Computed values

Calculations on N on O's site near the interface of amorphous Al2O3 on amorphous InGaZn4O7 (2.2 Å into the amorphous InGaZn4O7 from interface 1) with HSE06 hybrid DFT (remark: one site in one model; shallow levels aren't counted; includes a wider rearrangement of the stack; a more oxidized form may be more stable) yield a thermodynamically stable charge state with E_F at the valence band maximum of amorphous InGaZn4O7 of 5 e and a stable charge state at the CBM of amorphous InGaZn4O7 of -1 e.
Calculations on nitrogen on the oxygen site near the interface of a-HfO2 on a-InGaZn4O7 (0.5 Å into the a-InGaZn4O7 from interface 1) with HSE06 hybrid DFT (remark: one site in one model; shallow levels aren't counted; the defect moves or rebonds away from this site; a more oxidized form may be more stable; its depth differs with its charge) yield a thermodynamically stable charge state with E_F at the valence band maximum of amorphous InGaZn4O7 of 5 e.